Calculated properties

WMoTe4, freestanding sheet by PBE+U => conduction band minimum below the vacuum level 3.8 eV